| Formula | Space group | Method | Result |
|---|---|---|---|
| VFePt2 intermetallic | P4/mmm | DFT (r2SCAN) | Re ε_r at 633 nm wavelength -0.36; ε_2 at 633 nm 36 |
| La6Pt3Te (lanthanum platinum telluride) | P2_1/m | DFT (r2SCAN) | g(E_F) 0.93 per eV per atom |
| FrLuSe2 (francium lutetium selenide) | R-3m | r2SCAN+rVV10 shifted to the HSE06 gap | refractive index in the long-wavelength limit 2.35; optical permittivity ε_opt 5.52; refractive index at 589 nm 2.50; optical birefringence (λ → ∞) 0.036; refractive-index anisotropy at 589 nm 0.039; energy at which direct absorption first reaches 1 per micrometre 2.92 eV |
| BSeF | C2/m | r2SCAN+rVV10 | hole effective mass along b 0.16 m_0; c-axis hole effective mass 4.5 m_0; hole mass along the a-axis 8.0 m_0 |
| kalsilite-type FeKSiO4 | - | r2SCAN+U | atomic volume 15.4 A^3/atom |
| K3Ag2CrF9 (potassium silver chromium fluoride) | P-3m1 | r2SCAN+U | magnetic moment on the silver atom 0.31 μB; magnetic moment on the chromium atom 2.42 μB |
| LiRbSO4 | P2_1/c | r2SCAN shifted to the HSE06 gap | refractive index in the long-wavelength limit 1.52; optical permittivity ε_opt 2.30; refractive index at 589 nm 1.53; optical birefringence (λ → ∞) 0.005; refractive-index anisotropy at 589 nm 0.005; Abbe coefficient 86 |
| LaIrPdSn2 intermetallic | P4/nmm | DFT (r2SCAN) | free-carrier plasma frequency 4.30 eV; square root of the mean-square Fermi velocity 5.35 ×10⁵ m/s; product of resistivity and mean free path 14.7 ×10⁻¹⁶ Ω m²; plasma frequency along the direction where it is lowest 2.76 eV; ħω_p (max) 4.89 eV; ρ × λ (best axis) 11.5 ×10⁻¹⁶ Ω m² |